amorphous In-Ga-Zn-O (In:Ga:Zn = 2:1:3), 90 O atoms, defect-free, quenched sample 4
functional: r2SCAN meta-GGA
remark: such values missed their lab check; a learned potential made the glass
average absolute nuclear quadrupole coupling constant C_Q of ¹⁷O across all sites: 3.15 MHz
average magnitude of C_Q(¹⁷O) for the 28 O atoms bonded to 3 metals: 4.43 MHz
average magnitude of C_Q(¹⁷O) for the 59 O atoms bonded to 4 metals: 2.59 MHz
average magnitude of C_Q(¹⁷O) for the 3 O atoms bonded to 5 metals: 2.03 MHz

a-InZnO (In:Zn = 5:1), 102 O atoms, defect-free, quenched sample 5
functional: r2SCAN meta-GGA
remark: such values missed their lab check; a learned potential made the glass
average absolute nuclear quadrupole coupling constant C_Q of ¹⁷O across all sites: 2.92 MHz
average magnitude of C_Q(¹⁷O) for the 28 O atoms bonded to 3 metals: 4.46 MHz
average magnitude of C_Q(¹⁷O) for the 73 O atoms bonded to 4 metals: 2.35 MHz